W₂C (space group No. 162), Ta atom occupying a W lattice site; optB86b-vdW on r2SCAN geometries (remark: not checked against measurements); solution energy of Ta relative to bulk Ta and bulk W: -1.04 eV
ZrSi2 (space group Cmcm), Zn on Si's site, the lowest of the inequivalent sites; DFT-r2SCAN (remark: not checked against measurements); solution energy of Zn relative to bulk Zn and bulk Si: 0.04 eV
IrSi (space group No. 62), iodine trapped by the silicon vacancy, I next to 6 Ir and 4 Si, including the vacancy's formation, I taken from I2 gas, removed Si referred to the pure element; r2SCAN+rVV10 on rescaled r2SCAN geometries (remark: not checked against measurements); heat of solution without zero-point correction: 3.93 eV; solution energy with zero-point vibrational energy (ZPVE) evaluated at the r2SCAN level: 3.96 eV
isolated La atom dissolved in a-SiOₓ of composition x = 1.75, charge +3, Fermi level at mid-gap, mean over cells' lowest sites; PBEsol on r2SCAN geometries (remark: not checked against measurements; the glass is a bond-switching model); solution energy relative to bulk La: 2.09 eV; dissolution energy with respect to a free La atom: -2.65 eV
VN (space group No. 187), Mn atom occupying a vanadium lattice site, rich limits set by the pure elements or spontaneous vacancies, ignoring other compounds; PBEsol on r2SCAN geometries (remark: not checked against measurements); heat of solution of bulk manganese at the V-rich limit: 1.92 eV; heat of solution of bulk manganese at the N-rich limit: -0.83 eV
an extra Ni atom in borosilicate glass with four B to 15 Si, charge +2, Fermi level at mid-gap, mean over cells' lowest sites; DFT-r2SCAN (remark: not checked against measurements; the glass is a bond-switching model); solution energy relative to bulk Ni: 4.40 eV; dissolution energy with respect to a free Ni atom: -0.19 eV
NbAl₃ (space group No. 139), chlorine trapped by the niobium vacancy, Cl next to 8 Al, including the vacancy's formation, Cl taken from HCl with release of H2, removed Nb referred to the pure element; RPBE on rescaled r2SCAN geometries (remark: not checked against measurements); heat of solution without zero-point correction: 4.00 eV; solution energy with zero-point vibrational energy (ZPVE) evaluated at the r2SCAN level: 3.99 eV
an extra Ni atom in amorphous La2O3, charge +1, Fermi level at mid-gap, mean over cells' lowest sites; PBEsol on r2SCAN geometries (remark: not checked against measurements; a learned potential made the glass; the glass settled further in some cells); solution energy relative to bulk Ni: 0.78 eV; dissolution energy with respect to a free Ni atom: -4.68 eV
WC (space group No. 187), chlorine trapped by the carbon vacancy, Cl next to 6 W and 8 C, including the vacancy's formation, Cl taken from HCl with release of H2, removed C referred to the pure element; RPBE on rescaled r2SCAN geometries (remark: not checked against measurements); heat of solution without zero-point correction: 4.72 eV; solution energy with zero-point vibrational energy (ZPVE) evaluated at the r2SCAN level: 4.75 eV
vitreous La₂Si₂O₇, one He atom, at one cell's lowest site, centred 2.55 Å from the nearest atom of the undisturbed glass, closest contact He to O 2.59 Å; rev-vdW-DF2 on r2SCAN+rVV10 geometries (remark: not checked against measurements; a learned potential made the glass); solution energy (relative to the free gas, negative if bound): 0.09 eV
MoN (space group Pnma), interstitial Be; PBEsol on r2SCAN geometries (remark: not checked against measurements; the perfect host can distort, which makes this less sure); solution energy of Be relative to bulk Be: 2.00 eV
RhSi (space group No. 62), Re atom occupying a Si lattice site, rich limits set by the pure elements or spontaneous vacancies, ignoring other compounds; PBEsol on r2SCAN geometries (remark: not checked against measurements); heat of solution of bulk rhenium at the Rh-rich limit: 2.71 eV; heat of solution of bulk rhenium at the Si-rich limit: 4.48 eV
NbB₂ (space group No. 191), Ga atom occupying a B lattice site; RPBE on r2SCAN geometries (remark: not checked against measurements); solution energy of Ga relative to bulk Ga and bulk B: 3.65 eV
TiSi₂ (space group No. 70), Ca atom occupying a Si lattice site, rich limits set by the pure elements or spontaneous vacancies, ignoring other compounds; PBEsol on r2SCAN geometries (remark: not checked against measurements); heat of solution of bulk calcium at the Ti-rich limit: 2.21 eV; heat of solution of bulk calcium at the Si-rich limit: 3.21 eV
TiB2 (space group P6/mmm), Au on Ti's site, rich limits set by the pure elements or spontaneous vacancies, ignoring other compounds; RPBE on r2SCAN geometries (remark: not checked against measurements; may not be converged with the cell's size); heat of solution of bulk gold at the Ti-rich limit: 7.25 eV; heat of solution of bulk gold at the B-rich limit: 4.15 eV
Ti₂AlN (space group No. 194), Zn atom occupying a Ti lattice site; RPBE on r2SCAN geometries (remark: not checked against measurements); solution energy of Zn relative to bulk Zn and bulk Ti: 2.79 eV
extra Ag atom in H-free amorphous silicon oxycarbide with 9% C, charge +1, Fermi level at mid-gap, mean over cells' lowest sites; DD-PBE0 on r2SCAN geometries (remark: not checked against measurements; the glass is a bond-switching model); dissolution energy with respect to a free Ag atom: -1.03 eV
W (space group No. 223), I at an interstitial site, most stable site, I next to 9 W, host W displaced off the lattice sites, I taken from HI with release of H2; RPBE on rescaled r2SCAN geometries (remark: not checked against measurements; the small cell strains the interstitial, raising its energy); heat of solution without zero-point correction: 11.74 eV; solution energy with zero-point vibrational energy (ZPVE) evaluated at the r2SCAN level: 11.77 eV
OsAl (space group Pm-3m), Co on Os's site; DFT-r2SCAN (remark: not checked against measurements); solution energy of Co relative to bulk Co and bulk Os: 0.00 eV
extra iridium atom in porous organosilicate glass (SiCOH) with a 2:3 methyl-to-Si ratio, charge +1, Fermi level at mid-gap, mean over cells' lowest sites; DFT-r2SCAN (remark: not checked against measurements; the glass is a bond-switching model); solution energy relative to bulk Ir: 4.38 eV; dissolution energy with respect to a free Ir atom: -2.73 eV
V₂AlC (space group No. 194), oxygen trapped by the carbon vacancy, O next to 6 V, including the vacancy's formation, O taken from H2O with release of H2, removed C referred to the pure element; r2SCAN+rVV10 on rescaled r2SCAN geometries (remark: not checked against measurements); heat of solution without zero-point correction: 0.40 eV; solution energy with zero-point vibrational energy (ZPVE) evaluated at the r2SCAN level: 0.19 eV
Ti₃SiC₂ (space group No. 194), Fe atom occupying a Si lattice site; PBEsol on r2SCAN geometries (remark: not checked against measurements); solution energy of Fe relative to bulk Fe and bulk Si: 1.86 eV
excess Ru atom in non-crystalline La₂O₃, charge +2, Fermi level at mid-gap, mean over cells' lowest sites; DFT-r2SCAN (remark: not checked against measurements; a learned potential made the glass; the glass settled further in some cells); solution energy relative to bulk Ru: 0.90 eV
Mo₃Si (space group No. 223), Hf atom occupying a Si lattice site, rich limits set by the pure elements or spontaneous vacancies, ignoring other compounds; RPBE on r2SCAN geometries (remark: not checked against measurements); heat of solution of bulk hafnium at the Mo-rich limit: 0.91 eV; heat of solution of bulk hafnium at the Si-rich limit: 2.13 eV